## O vacancy near the interface of nitrided SiO2 on 4H-SiC(11-20), 4.6 Å from interface 1 in a-SiO2, coordinated by 2 Si
HISS results
remark: one site in one model; a metastable level in HSE06; the same calculation in HSE06 missed its lab check
Et − Ev (+2/+1), 4H-SiC: 1.49 eV